First-principles data

With binary-encounter-Bethe (BEB) theory on Hartree-Fock orbitals with an ωB97M-V threshold, we obtain for gaseous MoCl2I (name: dichloroiodomolybdenum) (remark: not checked against measurements; Hartree-Fock's electronic state may differ from DFT's) a total electron-impact ionization cross section at 10 eV of 0.102 Å², a total electron-impact ionization cross section at 12 eV of 0.637 Å², a total electron-impact ionization cross section at 15 eV of 2.60 Å², a total electron-impact ionization cross section at 20 eV of 6.51 Å², a total electron-impact ionization cross section at 30 eV of 11.2 Å² and a total electron-impact ionization cross section at 50 eV of 14.5 Å².